Within DFT-LDA, anatase titanium(IV) oxide (biaxial ε$_{∥}$ = +1%, (001) plane) is found to have a strain energy of 1.973 meV/atom and a half-trace of the in-plane stress tensor (compression negative) of 3.063 GPa.
cubic Pb$_{2}$HfTiO$_{6}$ (#225) (biaxial ε$_{∥}$ = -1.5%, (001) plane) was studied in PET-MAD-S 1.6+D3(BJ) (machine-learned potential), where its strain energy equals 6.926 meV/atom and its half-trace of the in-plane stress tensor (compression negative) equals -5.863 GPa.
tetragonal SrTiO$_{3}$ (strontium titanium trioxide) (#127) (biaxial ε$_{∥}$ = -0.8%, (110) plane) was studied in rigid-ion Morse (force field), where its strain energy equals 1.285 meV/atom and its half-trace of the in-plane stress tensor (compression negative) equals -2.142 GPa.
rhombohedral Sn$_{3}$PtS$_{8}$ (#166) ((0001) biaxial strain, ε$_{∥}$ = +1.6%, ε$_{⊥}$ = 0) was studied in DFT (PBEsol), where its strain energy equals 3.254 meV/atom and its half-trace of the in-plane stress tensor (compression negative) equals 1.488 GPa.
Within PET-OMAD-S+D3(BJ) (machine-learned potential), tetragonal BaZnAsF (#129) (uniaxial strain ∥ [100]: -0.8%) is found to have a strain energy of 0.376 meV/atom and an applied uniaxial stress (σ > 0 for tension) of -0.751 GPa.
tetragonal KSrZrNbO$_{6}$ (#129) (biaxial ε$_{∥}$ = +1.5%, (001) plane) was studied in PET-MAD-S 1.6 (machine-learned potential), where its strain energy equals 7.012 meV/atom and its half-trace of the in-plane stress tensor (compression negative) equals 5.378 GPa.
Within PET-OMat-S (machine-learned potential), a sheet of CrSiTe3 (+2% biaxial strain in its plane) is found to have a strain energy of 6.644 meV/atom and an average in-plane stress (tensile positive) of 1.282 N/m.
rhombohedral GaAlO$_{3}$ (#161) (uniaxial [0001] strain of +2.4%, laterally clamped) was studied in MACE-MPA-0 (machine-learned potential), where its strain energy equals 5.909 meV/atom and its applied uniaxial stress (σ > 0 for tension) equals 8.355 GPa.
orthorhombic GeSi$_{2}$ (#44) (biaxial ε$_{∥}$ = -0.8%, (001) plane) was studied in DFT (PBEsol), where its strain energy equals 1.375 meV/atom and its half-trace of the in-plane stress tensor (compression negative) equals -1.290 GPa.
Within PBE+D3(BJ), trigonal Nb$_{2}$Mo$_{2}$S$_{5}$Se$_{3}$ (#156) (biaxial ε$_{∥}$ = +1.6%, (0001) plane) is found to have a strain energy of 6.516 meV/atom and a half-trace of the in-plane stress tensor (compression negative) of 3.588 GPa.
Within DFT (PBE), trigonal GeSi$_{3}$ (#156) (biaxial ε$_{∥}$ = +3%, (0001) plane) is found to have a strain energy of 22.87 meV/atom and a half-trace of the in-plane stress tensor (compression negative) of 5.444 GPa.
orthorhombic GeSiO$_{4}$ (#65) (uniaxial strain ∥ [100]: +3%) was studied in MACE-MPA-0 (machine-learned potential), where its strain energy equals 10.40 meV/atom and its applied uniaxial stress (σ > 0 for tension) equals 12.16 GPa.
Within GFN1-xTB (tight binding), a two-dimensional structure of ZrMoS$_{4}$ (biaxially strained in plane by +1%) is found to have a strain energy of 2.177 meV/atom and an average in-plane stress (tensile positive) of 0.965 N/m.
Within GFN1-xTB (tight binding), alpha-trisilicon tetranitride (uniaxial strain ∥ [0001]: -2.4%) is found to have a strain energy of 5.660 meV/atom and an applied uniaxial stress (σ > 0 for tension) of -6.667 GPa.
Within PET-MAD-S 1.6 (machine-learned potential), ZrTi2N3 (P-3m1) (-1.5% biaxial strain in the (0001) plane) is found to have a strain energy of 5.592 meV/atom and a half-trace of the in-plane stress tensor (compression negative) of -5.811 GPa.
Within GFN1-xTB (tight binding), ω-titanium (uniaxial strain ∥ [11-20]: +0.5%) is found to have a strain energy of 0.393 meV/atom and an applied uniaxial stress (σ > 0 for tension) of 0.799 GPa.
Within PBE+D3(BJ), trigonal TaW$_{2}$SnSe$_{3}$S$_{5}$ (#156) ((0001) biaxial strain, ε$_{∥}$ = +2.4%, ε$_{⊥}$ = 0) (remark: doubtful) is found to have a strain energy of 12.38 meV/atom.
tetragonal Cd$_{2}$HgTe$_{3}$ (#119) (biaxial ε$_{∥}$ = -0.8%, (001) plane) was studied in Stillinger-Weber (force field), where its strain energy equals 0.795 meV/atom and its half-trace of the in-plane stress tensor (compression negative) equals -0.475 GPa.
Within MACE-MPA-0 (machine-learned potential), cubic perovskite BaRuO3 (Pm-3m) (+2.25% shear strain between [110] and [001]) is found to have a strain energy of 1.574 meV/atom and a shear stress of 1.677 GPa.
Within r²SCAN+D3(BJ), GaAlAs2 (P-4m2) (-3% biaxial strain in the (001) plane) is found to have a strain energy of 16.88 meV/atom and a half-trace of the in-plane stress tensor (compression negative) of -4.120 GPa.
trigonal PbSi$_{5}$C$_{6}$ (#156) ((0001) biaxial strain, ε$_{∥}$ = -3.6%, ε$_{⊥}$ = 0) was studied in PET-OMat-S (machine-learned potential), where its strain energy equals 46.84 meV/atom and its half-trace of the in-plane stress tensor (compression negative) equals -19.57 GPa.
AlTiO3 (R3c, no. 161) (+3% [1-100] uniaxial strain, lateral dimensions fixed) was studied in SevenNet-l3i5 (machine-learned potential), where its strain energy equals 9.024 meV/atom and its applied uniaxial stress (σ > 0 for tension) equals 9.693 GPa.
Within MACE-MPA-0 (machine-learned potential), orthorhombic FeCo$_{3}$PtNi$_{3}$ (#25) (uniaxial strain ∥ [010]: -1.2%) is found to have a strain energy of 1.727 meV/atom and an applied uniaxial stress (σ > 0 for tension) of -3.895 GPa.
Within DFT-LDA, orthorhombic SnSi$_{3}$Ge$_{4}$ (#38) (biaxial ε$_{∥}$ = -3%, (001) plane) is found to have a strain energy of 18.51 meV/atom and a half-trace of the in-plane stress tensor (compression negative) of -4.680 GPa.
Within bond-order (force field), rhombohedral Cd$_{2}$SeTe (#160) (biaxial ε$_{∥}$ = -3.6%, (0001) plane) is found to have a strain energy of 18.34 meV/atom and a half-trace of the in-plane stress tensor (compression negative) of -2.859 GPa.
tetragonal InBSb$_{2}$ (#115) (biaxial ε$_{∥}$ = +2%, (001) plane) was studied in DFT (PBE), where its strain energy equals 5.268 meV/atom and its half-trace of the in-plane stress tensor (compression negative) equals 1.589 GPa.
rhombohedral MnP$_{2}$FeO$_{6}$ (#146) ((0001) biaxial strain, ε$_{∥}$ = -1.5%, ε$_{⊥}$ = 0) was studied in MACE-MPA-0 (machine-learned potential) (remark: doubtful: it relaxed to a cell whose proportions differ from the given one's by over 8%), where its strain energy equals 1.797 meV/atom and its half-trace of the in-plane stress tensor (compression negative) equals -0.876 GPa.
ZrPdSi2 (Pmn21) (+2% uniaxial strain along [001], other dimensions held) was studied in PET-MAD-S 1.6 (machine-learned potential), where its strain energy equals 4.557 meV/atom and its applied uniaxial stress (σ > 0 for tension) equals 4.571 GPa.
monoclinic Hf$_{3}$ZrS$_{5}$Se$_{3}$ (#6) (uniaxial strain ∥ [100]: +3%) was studied in PET-OMAD-S+D3(BJ) (machine-learned potential), where its strain energy equals 6.689 meV/atom and its applied uniaxial stress (σ > 0 for tension) equals 3.404 GPa.
Within PET-OMAD-S (machine-learned potential), hcp metallic silver (#194) (uniaxial strain ∥ [0001]: -1%) is found to have a strain energy of 0.669 meV/atom and an applied uniaxial stress (σ > 0 for tension) of -1.180 GPa.
Within DFT-LDA, tetragonal Zn$_{2}$SSe (#115) (uniaxial strain ∥ [001]: +2.4%) is found to have a strain energy of 2.213 meV/atom and an applied uniaxial stress (σ > 0 for tension) of 1.473 GPa.
tetragonal Hf$_{3}$ZrO$_{8}$ (#111) (uniaxial strain ∥ [001]: -1%) was studied in DFT (PBE), where its strain energy equals 1.012 meV/atom and its applied uniaxial stress (σ > 0 for tension) equals -2.815 GPa.